Calculated properties

outward diffusion of O at the Si-terminated MnP-type RhSi(011) surface (axes b < a < c, 1.3 O atoms/nm², from its most stable site up to 2.15 Å deep to that on the surface) was studied in rev-vdW-DF2 (remark: not checked against measurements), where its overall barrier (without zero-point energy) equals 0.71 eV, its zero-point correction to the barrier equals -0.03 eV and its rate prefactor (300 °C) equals 6.7e+12 s⁻¹. An O atom (bonded to 4 In at 2.12 to 2.40 Å) in amorphous mixed oxide of indium, gallium and zinc in the atomic proportions 10:1:1 (defect-free quenched configuration #4) was studied in r²SCAN (remark: such values missed their lab check; a learned potential made the glass), where its quadrupole coupling C_Q of ¹⁷O equals 2.41 MHz and its field-gradient asymmetry η equals 0.61. (001)-oriented polar orthorhombic Hf0.5Zr0.5O2 (space group Pca2_1) between short-circuited oxygen-terminated IrO2(100) electrodes (8 cation planes thick, ordered alloy, rutile IrO2 strained to fit the film, abrupt single-domain model, polarization counted from cubic fluorite, polarized from bottom to top, with one O vacancy in the outermost layer at the top interface, one per 79 Å², neutral cell) was studied in PBEsol with a finer k-mesh on r2SCAN+rVV10 geometries (remark: not checked against measurements; the film became distorted at an interface), where its vacancy formation energy (relative to O2 at 0 K, uncorrected) equals 3.05 eV. initially clean AlN(10-10) with 3.2 adsorbed HCl molecules per nm² (0.93 nm² supercell) was studied in r2SCAN+rVV10 (remark: from a provisional projection), where its mean Cl-Al ICOHP (added Cl bonded to 1 Al) equals -7.17 eV and its mean Cl-Al bond order ICOBI (added Cl bonded to 1 Al) equals 0.82. An In atom (neighbours O at 2.14, 2.16, 2.18, 2.21, 2.22 and 2.44 Å; nearest metal In at 3.20 Å; 5.08 Å from the defect) at an O vacancy (charge +1; the missing O was bonded to 2 In and 2 Zn; nearest metals Zn at 1.7 Å, In at 2.3 Å, In at 2.8 Å, Zn at 3.1 Å and Ga at 3.1 Å) in amorphous mixed oxide of indium, gallium and zinc in the atomic proportions 1:1:2 was studied in LAK on r2SCAN geometries (remark: not checked against measurements; a learned potential made the glass; it may ionize in a larger cell; the isotropic part lacks core polarization; this form is never the stable one in HSE06), where its isotropic ¹¹⁵In hyperfine coupling equals 91.0 MHz, its principal ¹¹⁵In hyperfine value (smallest in size) equals 90.0 MHz, its principal ¹¹⁵In hyperfine value (middle in size) equals 90.0 MHz and its principal ¹¹⁵In hyperfine value (largest in size) equals 94.0 MHz. the gas-phase dissociative ionization e⁻ + SnMe3(OAc) → SnMe3 + OAc⁺ (rearranged) + 2 e⁻ was studied in B2GP-PLYP-D3(BJ)//ωB97X-D3(BJ) (remark: not checked against measurements), where its thermochemical threshold energy at 0 K equals 11.77 eV. An O atom (bonded to 1 In and 2 Ga; 3.01 Å from the defect) at interstitial H (charge -1; as H on metal; nearest metals Ga at 1.5 Å, Ga at 2.1 Å, In at 2.8 Å, Ga at 2.8 Å and In at 2.9 Å) in a-InGaO (In:Ga = 1:2) was studied in r²SCAN (remark: not checked against measurements; a learned potential made the glass; usually not the lowest form at this charge; without the cell's charged background, about 0.2 eV higher per unit of positive charge; with the core hole its sign may differ), where its initial-state O 1s binding-energy shift (relative to its element's mean in the defect-free film) equals -0.09 eV and its initial-state O 1s binding-energy shift (relative to the same atom without the defect) equals -0.24 eV. wurtzite Zn0.67Mg0.33O doped with Y (8.33% of cation sites), charge-compensated by cation vacancies (4.17% of cation sites) (unstressed single-domain crystal, disorder represented by a single Zn26Mg16Y4O48 quasirandom cell) was studied in HSE (remark: not checked against measurements), where its elastic constant C11 equals 186 GPa, its elastic constant C12 equals 102 GPa, its elastic constant C13 equals 94 GPa, its elastic constant C33 equals 164 GPa and its elastic constant C44 equals 44 GPa. Within transition-state theory on r2SCAN+rVV10, the reaction O-H* + SiH3(NSi2H6) → O-SiH3* + disilazane (first ligand exchange) on hydroxylated monoclinic HfO2(-111), with 2.3 terminal OH and 2.3 bridging OH per nm² (1.31 nm² cell) (remark: this method missed its lab check on barriers; other bonds change too; the products lie above the transition state) is found to have a log10 of the rate of crossing the barrier in s⁻¹ (from the gas at 1 Torr, per free site, 400 °C) of 4.1. Zn(C2H5)(acac)/Rh(111) (acac: acetylacetonate) was studied in rev-vdW-DF2 (remark: this method missed its lab check on binding energies), where its harmonic free energy of adsorption at 10 Pa (200 °C) equals -0.84 eV, its harmonic free energy of adsorption at 10 Pa (300 °C) equals -0.52 eV and its harmonic free energy of adsorption at 10 Pa (400 °C) equals -0.19 eV. a free-standing (0001) film of 4 cation layers cut from wurtzite (P63mc) ZnO (bare, faces named by its polarization as cut) was studied in r2SCAN+rVV10 (remark: not checked against measurements; the film left that phase as it relaxed, and what it became depends on the search), where its spacing between cation layers 1 and 2 (counted from the polarization's positive face) equals 2.362 Å, its spacing between cation layers 2 and 3 (counted from the polarization's positive face) equals 2.435 Å and its spacing between cation layers 3 and 4 (counted from the polarization's positive face) equals 2.360 Å. Within r²SCAN, substitutional Si on the Sc site at the Σ5 (310)[001] symmetric tilt grain boundary in L1₂-ordered Al3Sc (substitutional at a Sc site 2.4 Å from the GB plane, one solute per 1.06 nm²) (remark: not checked against measurements; the solute relaxes over 1 Å off that site) is found to have a segregation energy from a substitutional site in bulk Al3Sc (negative if bound) of -1.15 eV. Within binary-encounter-Bethe (BEB) theory on Hartree-Fock orbitals with an ωB97M-V threshold, gaseous BOBr (name: bromooxoboron) (remark: not checked against measurements) is found to have a total electron-impact ionization cross section at 15 eV of 0.529 Å², a total electron-impact ionization cross section at 20 eV of 1.92 Å², a total electron-impact ionization cross section at 30 eV of 3.97 Å², a total electron-impact ionization cross section at 50 eV of 5.73 Å², a total electron-impact ionization cross section at 70 eV of 6.17 Å² and a total electron-impact ionization cross section at 100 eV of 6.09 Å². Within rev-vdW-DF2, SiCl3F* → SiCl2F* + Cl* on Co/Si-terminated CoSi(100) (remark: DFT didn't follow the whole path) is found to have a Si-Cl distance in the transition state (breaking bond) of 2.14 Å, a magnitude of the transition state's imaginary frequency (rigid slab) of 115 cm-1, a net Bader charge on the adsorbate in the transition state of -0.19 e and a zero-point correction to the forward barrier of -0.02 eV. Within GGA-PBEsol, Cl diffusion along the Σ3(111)[1-10] symmetric tilt GB in bcc W (remark: the same calculation in r2SCAN missed its lab check) is found to have an activation energy including any defect formation (along [1-10]) of 1.80 eV, an activation energy including any defect formation (along [11-2]) of 1.80 eV, an activation energy in the easiest direction minus the bulk's of -2.22 eV and an activation energy in the easiest direction minus the bulk's, plus the segregation energy of -4.39 eV. Within harmonic transition-state theory on optB88-vdW//rev-vdW-DF2, SiF3I* dissociation to SiF2I* and F* on C54-phase TiSi2(131) with mixed Si/Ti termination (indexed with a < b < c) (remark: the same calculation in rev-vdW-DF2 missed its lab check on barriers; DFT didn't follow the whole path) is found to have a log10 of the forward rate constant in s⁻¹ (200 °C) of 7.7, a log10 of the forward rate constant in s⁻¹ (300 °C) of 8.5, a log10 of the forward rate constant in s⁻¹ (400 °C) of 9.0, a log10 of the backward rate constant in s⁻¹ (300 °C, per site at unit coverages) of -8.3 and a log10 of the reaction probability per collision from the gas (300 °C) of -0.2. the aqueous conversion of [MoO2(C3H5O3)(OH)(H2O)] (octahedral, singlet, ligand bound by 1 alcohol O and 1 carboxyl O, protonated at carboxyl O) to [MoO2(C3H5O3)(OH)] (trigonal bipyramidal, singlet, ligand bound by 1 alcohol O and 1 carboxyl O, protonated at carboxyl O) (balanced by liquid water; ligand, in any protonation state: L-lactate) was studied in ωB97M-V/SMD//B3LYP-D4 with 12 explicit outer waters and a learned potential's vibrations (remark: not checked against measurements; unsure by about 10 kJ/mol), where its standard Gibbs energy change at 25 °C equals 26.0 kJ/mol. wurtzite AlN with Si on 2.08% of the cation sites and C on 2.08% of the anion sites (no applied stress, one SQS realization with cell contents Al47SiCN47) was studied in r²SCAN (remark: the same calculation in r2SCAN+rVV10 missed its lab check), where its optical permittivity perpendicular to c equals 4.22 and its optical permittivity along c equals 4.42. An O atom (bonded to 3 In and 1 Zn; 2.93 Å from the defect) at interstitial H (charge -1; as a hydroxyl; nearest metals Zn at 2.6 Å, Ga at 2.7 Å, In at 2.7 Å, Zn at 2.8 Å and Ga at 2.8 Å) in amorphous InGaZnO4 was studied in r²SCAN (remark: such values missed their lab check; a learned potential made the glass; metals trap two of the electrons, and in HSE06 such forms are almost never as stable as charge +1), where its quadrupole coupling C_Q of ¹⁷O equals 1.57 MHz and its field-gradient asymmetry η equals 0.66. Within r2SCAN+rVV10, a free-standing Hf0.5Zr0.5O2 slab (parent phase: antipolar orthorhombic Pbca, orientation: (010), cation layers: 6) (indices defined for lattice constants 10.0, 5.2, 5.1 Å, hafnium and zirconium occupying alternate planes, nothing adsorbed) (remark: not checked against measurements) is found to have a mean cation Bader charge in cation layer 1 (counted from the face with the higher vacuum level) of 2.58 e, a mean cation Bader charge in cation layer 2 (counted from the face with the higher vacuum level) of 2.66 e, a mean cation Bader charge in cation layer 3 (counted from the face with the higher vacuum level) of 2.67 e, a mean cation Bader charge in cation layer 4 (counted from the face with the higher vacuum level) of 2.67 e, a mean cation Bader charge in cation layer 5 (counted from the face with the higher vacuum level) of 2.66 e and a mean cation Bader charge in cation layer 6 (counted from the face with the higher vacuum level) of 2.58 e. Within transition-state theory on rev-vdW-DF2//r2SCAN+rVV10, the reaction Ru(tmm)(CO)3 → Ru(tmm)(CO)3* (between the inhibitors; Ru(tmm)(CO)3 = tricarbonyl(trimethylenemethane)ruthenium) at a full inhibitor layer of (dimethylamino)trimethylsilane (bound by SiMe3(NMe2) → SiC5H14N* + ½ H2; 2.0 per nm²) on bare Mo(110) slab (at a gas pressure of 10 Pa, in a 1.54 nm² simulation cell) (remark: not checked against measurements; from a constrained structure, not a true saddle; its electronic state is in doubt; the inhibitors move aside, over an unknown barrier; the top may be a constrained point on the way into the layer; with estimated vibrations) is found to have a log10 of the net rate per site in s⁻¹, ignoring competing reactions (150 °C) of -6.9, a log10 of the net rate per site in s⁻¹, ignoring competing reactions (250 °C) of -6.0 and a log10 of the net rate per site in s⁻¹, ignoring competing reactions (350 °C) of -5.4. A germanium-for-yttrium substitution in orthorhombic YF3 was studied in HSE (remark: this method missed its lab check), where its highest stable charge equals 1 e. Lu2Ni2In (space group No. 65) (r2SCAN-relaxed structure, c < a < b) was studied in PBEsol + Boltzmann transport with a constant mean free path (remark: not checked against measurements), where its transverse orbital magnetoresistance Δρ/ρ (averaged over three axes, with field times mean free path at 100 T nm) equals 1.9 %, its transverse orbital magnetoresistance Δρ/ρ (averaged over three axes, with field times mean free path at 1000 T nm) equals 48 %, its longitudinal orbital magnetoresistance Δρ/ρ (averaged over three axes, with field times mean free path at 100 T nm) equals 0.78 % and its longitudinal orbital magnetoresistance Δρ/ρ (averaged over three axes, with field times mean free path at 1000 T nm) equals 15 %. rupture of the silicon–carbon bond of the low-k organosilicate model compound Si(OSiH3)3-CH3 by the OH⁻ anion in an aqueous medium (3 extra explicit H2O, [etchant] = 1 M, associative pathway) was studied in ωB97M-V/SMD//B3LYP-D4 (remark: this method missed its lab check; B3LYP-D4 and ωB97M-V disagree, so the saddle may be misplaced), where its gas-phase electronic part of the Gibbs energy barrier at 25 °C equals -21.2 kJ/mol, its continuum solvation part of the Gibbs energy barrier at 25 °C equals 83.0 kJ/mol, its zero-point part of the Gibbs energy barrier at 25 °C equals 9.6 kJ/mol, its thermal enthalpy part of the Gibbs energy barrier at 25 °C equals -4.0 kJ/mol and its entropic (-TΔS) part of the Gibbs energy barrier at 25 °C equals 66.4 kJ/mol.